Calculated properties

yttrium scandium indium carbide YSc2InC in P4/mmm, tetragonal; HSEsol; elastic modulus C33 233.0 GPa; elastic modulus C44 77.59 GPa; ν_H 0.168; speed of sound (longitudinal, polycrystalline) 6.548 km s⁻¹; aggregate shear-wave velocity V_S 4.136 km s⁻¹; θ_D^el 500.0 K
NaSO4 in P-1, (001) surface, 11.5 Å film; LDA; calculated direct gap E_g,dir 4.239 eV
V6IrRh intermetallic in Pm-3, cubic; mBEEF; mean density of states in a window of roughly ±0.4 eV centred on E_F 0.800 states/eV per atom
tantalum gallium nitride Ta3Ga2N in P4132, cubic, (001) surface, 5.2 Å thick; r2SCAN; E_surf 2.35 J/m²